Computed values

compound  space group  case  functional  remark  formation energy [eV]
B2Al3P4As  R3m  neutral boron on the aluminum site (B_Al) (site 3 of 3), relative to the pure elements, supercell of 40 atoms  r2SCAN  -  0.89
Ta2BP  R-3m  neutral missing tantalum atom (V_Ta), relative to the pure elements, supercell of 28 atoms  r2SCAN  -  3.86
VReB4  P-6m2  neutral missing boron atom (Va_B) (site 1 of 2), relative to the pure elements, supercell of 24 atoms  PBE  doubtful: it includes the strain energy of another functional's geometry  3.17
In5AlP6  P-4m2  neutral aluminum on the indium site (Al_In) (site 3 of 3), relative to the pure elements, supercell of 24 atoms  PBE  -  -0.72
Sn2GeSi5  P-42m  neutral Sn-on-Ge antisite, 32-atom cell, from the pure elements  r2SCAN  -  0.19
InAlSb2  I-42d  neutral missing indium atom (V_In), relative to the pure elements, supercell of 32 atoms  r2SCAN  doubtful: it includes the strain energy of another functional's geometry  2.81
geversite (platinum diantimonide)  -  neutral antimony on the platinum site (Sb_Pt), 48-atom supercell, Sb-rich conditions  PBE  -  1.16
tantalum pentoxide (Ta2O5)  Pbam  neutral missing oxygen atom (V_O) (site 2 of 3), 28-atom supercell, O-rich conditions  PBE  -  5.94
Ta3B4  Immm  neutral B vacancy (3-fold site), 35-atom cell, B-rich  MACE-MPA-0 (machine-learned potential)  -  1.35
GeAsSe  -  neutral selenium on the germanium site (Se_Ge) (site 1 of 2) in a sheet, relative to the pure elements, supercell of 24 atoms  PET-OMat-S+D3(BJ) (machine-learned potential)  -  1.82
Mg2GeO4  P-3m1  neutral Li interstitial, 28-atom cell, from the pure elements  r2SCAN  doubtful: it includes the strain energy of another functional's geometry  0.21
cesium hexachlorogermanate (Cs2GeCl6)  Fm-3m  neutral missing germanium atom (V_Ge), relative to the pure elements, supercell of 36 atoms  LDA  -  7.30
Mo2SSe3  P3m1  neutral fluorine in an interstitial position (F_i), relative to the pure elements, supercell of 24 atoms  PBE+D3(BJ)  -  -0.29
M'-yttrium tantalate  P2/c  neutral hydrogen in an interstitial position (H_i), relative to the pure elements, supercell of 24 atoms  PBE  -  2.21
GeSi5C5Sn  Cm  neutral Ge-on-Si antisite (next to 3 C and 1 Ge), 36-atom cell, from the pure elements  r2SCAN  doubtful: it includes the strain energy of another functional's geometry  0.79
PdNi2  P-3m1  neutral oxygen in an interstitial position (O_i), 27-atom supercell, Pd-rich conditions  PBE  -  0.14
B1 lanthanum antimonide  -  neutral missing antimony atom (V_Sb), 32-atom supercell, Sb-rich conditions  LDA  doubtful: it includes the strain energy of another functional's geometry  3.24
Zr2Ti3N5  R-3m  neutral missing titanium atom (V_Ti) (site 1 of 2), relative to the pure elements, supercell of 40 atoms  PET-OMat-S (machine-learned potential)  -  3.43
NbWSe4  P-6m2  neutral Nb-on-W antisite, 24-atom cell, from the pure elements  r2SCAN  doubtful: it includes the strain energy of another functional's geometry  -0.97
Ba2SrTi3O9  P4mm  neutral missing oxygen atom (V_O) (site 3 of 6), relative to the pure elements, supercell of 30 atoms  LDA  -  5.95
TiVGe4  F222  neutral missing titanium atom (Va_Ti), relative to the pure elements, supercell of 36 atoms  PBEsol  -  2.69
MgZn4O5  Cm  neutral missing oxygen atom (V_O) (site 1 of 5), relative to the pure elements, supercell of 30 atoms  r2SCAN  -  4.17
LaAl2Ge2  P-3m1  neutral germanium on the aluminum site (Ge_Al), -1.5% biaxial (0001) strain, 45-atom supercell, elemental reference states  r2SCAN  -  1.06
Si6Ge5Sn  P3m1  neutral missing germanium atom (V_Ge) (site 1 of 5), relative to the pure elements, supercell of 36 atoms  PBE  doubtful  2.72